DFT results

With hybrid DFT (HSE06), we obtain for Na$_{2}$SrBe$_{2}$F$_{8}$ (space group #166) (+3.6% shear strain between [11-20] and [1-100]) a calculated band gap of 9.39 eV.
With hybrid DFT (HSE06), we obtain for Sc$_{2}$MnMoO$_{6}$ (space group #146) (remark: doubtful: the run may have ended in a false, metastable or unconverged electronic or spin state) a calculated band gap of 0.00 eV.
Calculations on V$_{4}$WIr$_{5}$ (space group #123) with optB88-vdW yield a calculated band gap of 0.00 eV.
With DFT-PBEsol, we obtain for Ge$_{7}$Si$_{4}$C$_{3}$ (space group #160) (+2.4% biaxial strain in the (0001) plane, other dimensions held) a calculated band gap of 0.00 eV.
With DFT (r2SCAN), we obtain for Y$_{2}$GaAlN$_{4}$ (space group #12) (+0.5% uniaxial strain along [010]) a calculated band gap of 1.53 eV.
With hybrid DFT (HSE06), we obtain for HfVMo$_{2}$N$_{2}$ (space group #38) a calculated band gap of 0.00 eV.
With hybrid DFT (HSE06), we obtain for MgGeP2 (space group I-42d) a calculated band gap of 2.13 eV. Experiment gives MgGeP2 (sphalerite, F-43m) a band gap of 2.0 eV.
Calculations on Lu$_{2}$OS$_{2}$ (space group #14) (at 2.5 GPa) with hybrid DFT (HSE06) yield a calculated band gap of 3.76 eV.
With LAK, we obtain for WCrSe6 (space group P4/nmm) a calculated band gap of 0.00 eV.
Calculations on C$_{6}$N$_{6}$Se$_{3}$ (space group #11) with DFT (LDA) yield a calculated band gap of 0.53 eV.
Calculations on CsCdInP$_{2}$ (space group #12) with hybrid DFT (HSE06) yield a calculated band gap of 1.25 eV.
With MS1, we obtain for ScRhIn$_{5}$ (space group #123) a calculated band gap of 0.00 eV.